We ran PBE on Ag₈KY (C2/m) (under biaxial strain of -3% in the (001) plane) and found that its maximum distance from Y to its first-shell neighbors is 4.083 Å and its strain perpendicular to the (001) plane is 6.389 %. We ran PBEsol on InN₄Sc₂Y (Pmm2) (under biaxial strain of +1% in the (001) plane) and found that its maximum distance from Y to its first-shell neighbors is 2.387 Å and its strain perpendicular to the (001) plane is -0.542 %.